N$_5$Nb$_2$TiZr$_2$(110) surface (I4mm, tetragonal), 6.6 Å thick film / DFT-PBEsol (remark: doubtful: the cell's symmetry or starting geometry may have kept it from a lower structure) / density of states within about 0.2 eV of the Fermi level 0.471 states/eV per atom
Ag$_5$CaLa$_4$(110) surface (P4/mmm, tetragonal), 10.5 Å thick film / HISS / density of states within about 0.2 eV of the Fermi level 0.733 states/eV per atom
scandium monosilicide (ScSi) (Pnma, orthorhombic), (001) face, 7.9 Å thick film / DFT-PBEsol / density of states within about 0.2 eV of the Fermi level 0.881 states/eV per atom
Ga$_4$Pt$_2$Y$_3$(001) surface (C2/m, monoclinic), 15.4 Å thick film / DFT (r2SCAN) / density of states within about 0.2 eV of the Fermi level 0.514 states/eV per atom
LaRhNP (P4/nmm), (100) surface, 7.8 Å film / DFT (r2SCAN) / density of states within about 0.2 eV of the Fermi level 0.563 states/eV per atom
Ag$_3$CaGa$_3$(010) surface (P2$_1$/m, monoclinic), 8.7 Å thick film / hybrid DFT (HSE06) (remark: doubtful) / density of states within about 0.2 eV of the Fermi level 0.346 states/eV per atom
LuSn$_2$Zn(100) surface (P4/nmm, tetragonal), 6.4 Å thick film / DFT (LDA) / density of states within about 0.2 eV of the Fermi level 0.669 states/eV per atom
FeTa$_6$V(100) surface (I4/mmm, tetragonal), 8.9 Å thick film / GAM / density of states within about 0.2 eV of the Fermi level 1.112 states/eV per atom
MgY2Se3, (001) film, about 9 Å thick (on the ordered crystal's own axes) / DFT-PBEsol / density of states within about 0.2 eV of the Fermi level 0.538 states/eV per atom
Mg2Pd3As2 (C2/m), (100) surface, 9.5 Å film / hybrid DFT (HSE06) (remark: doubtful) / density of states within about 0.2 eV of the Fermi level 0.408 states/eV per atom
Ti4FeRh (P4/mmm), (101) surface, 8.6 Å film / DFT (r2SCAN) / density of states within about 0.2 eV of the Fermi level 0.787 states/eV per atom
Ag$_2$AsBaBi(100) surface (P4/nmm, tetragonal), 9.4 Å thick film / HSEsol / density of states within about 0.2 eV of the Fermi level 0.265 states/eV per atom
GaNiV(11$\bar{2}$0) surface (P6$_3$/mmc, hexagonal), 8.2 Å thick film / HSEsol+SOC / density of states within about 0.2 eV of the Fermi level 0.407 states/eV per atom
NbSi(001) surface (P2$_1$3, cubic), 7.5 Å thick film / DFT (r2SCAN) / density of states within about 0.2 eV of the Fermi level 0.548 states/eV per atom
Au$_5$Ba$_2$Ga (I4mm, tetragonal) / r²SCAN-L / density of states within about 0.2 eV of the Fermi level 0.388 states/eV per atom
plutonium(III) iodide (PuI$_3$) (Cmcm, orthorhombic) / rVV10 (remark: doubtful) / density of states within about 0.2 eV of the Fermi level 1.393 states/eV per atom / spin polarisation near the Fermi level 99.99 %
AuGaNi$_2$, (100)-oriented slab, thickness t ≈ 9 Å (ordered-cell indices), Pd substitution at the outermost Ni sites / optB88-vdW / density of states within about 0.2 eV of the Fermi level 0.469 states/eV per atom
MoPdTi$_2$(110) surface (Fm$\bar{3}$m, cubic), 11.0 Å thick film / hybrid DFT (HSE06) / density of states within about 0.2 eV of the Fermi level 0.516 states/eV per atom
STe$_3$W$_2$ (Pm, monoclinic), two-dimensional crystal, 2 ML / r²SCAN+rVV10 / density of states within about 0.2 eV of the Fermi level 0.152 states/eV per atom
AlN$_2$Ta (P3m1, trigonal) / DFT (r2SCAN) / density of states within about 0.2 eV of the Fermi level 0.524 states/eV per atom / mean Fermi velocity 2.473 10⁵ m/s / shear modulus (Hill average) 76.60 GPa / Young's modulus (Hill average) 205.0 GPa / elastic constant C11 312.4 GPa / elastic constant C12 81.47 GPa
N$_5$Sc$_6$(110) surface (C2/m, monoclinic), 4.5 Å thick film / DFT (r2SCAN) / density of states within about 0.2 eV of the Fermi level 0.683 states/eV per atom
AlSbTi$_4$(110) surface (C2/m, monoclinic), 3.4 Å thick film / DFT (r2SCAN) / density of states within about 0.2 eV of the Fermi level 1.273 states/eV per atom
Ru4Rh (P-3m1), (10-11) surface, 9.3 Å film / HISS / density of states within about 0.2 eV of the Fermi level 0.755 states/eV per atom
AlRu$_5$Ti$_4$(101) surface (P4/mmm, tetragonal), 8.9 Å thick film / DFT (r2SCAN) / density of states within about 0.2 eV of the Fermi level 0.406 states/eV per atom